Simulation summary

## CdGeTeO6 [P-31c, trigonal]
r²SCAN results
nearest neighbours (Ge–O): 1.90 Å
nearest neighbours (Te–O): 1.93 Å
nearest neighbours (Cd–O): 2.33 Å

## Ga6MnY [P4/mmm, tetragonal]
r²SCAN results
nearest neighbours (Ga–Ga): 2.42 Å
nearest neighbours (Mn–Ga): 2.58 Å
nearest neighbours (Y–Ga): 3.09 Å

## MgB12 [Fm-3m, cubic]
r²SCAN results
nearest neighbours (B–B): 1.71 Å
nearest neighbours (Mg–B): 2.76 Å

## Zr2MnK2Te6 [C2/m, monoclinic]
r2SCAN+rVV10 results
nearest neighbours (Mn–Te): 2.91 Å
nearest neighbours (Zr–Te): 2.91 Å
nearest neighbours (K–Te): 3.46 Å

## TaBiBa2S6 [C2/m, monoclinic]
r2SCAN+rVV10 results
nearest neighbours (Ta–S): 2.44 Å
nearest neighbours (Bi–S): 2.74 Å
nearest neighbours (Ba–S): 3.11 Å

## AuKCsH3 [P6_3/mmc, hexagonal]
r²SCAN results
nearest neighbours (Au–H): 1.73 Å
nearest neighbours (K–H): 2.75 Å
nearest neighbours (Cs–H): 3.32 Å

## D022 MoNi3 [I4/mmm]
r²SCAN results
nearest neighbours (Mo–Ni): 2.51 Å
nearest neighbours (Ni–Ni): 2.51 Å

## Hf4CN [Imma]
r²SCAN results
nearest neighbours (Hf–N): 2.24 Å
nearest neighbours (Hf–C): 2.25 Å

## CuCr3Ta2 [P6_3/mmc, hexagonal]
r²SCAN results
nearest neighbours (Cr–Cr): 2.32 Å
nearest neighbours (Cr–Cu): 2.51 Å
nearest neighbours (Ta–Cu): 2.81 Å

## Al2La6Ge [P-62m, hexagonal]
r²SCAN results
nearest neighbours (La–Ge): 3.17 Å
nearest neighbours (La–Al): 3.20 Å

## Al2GaZnMg [I4mm, tetragonal]
r²SCAN results
nearest neighbours (Zn–Ga): 2.38 Å
nearest neighbours (Zn–Al): 2.56 Å
nearest neighbours (Mg–Zn): 3.03 Å

## PtZnGa [Cm]
r²SCAN results
nearest neighbours (Pt–Ga): 2.53 Å
nearest neighbours (Pt–Zn): 2.53 Å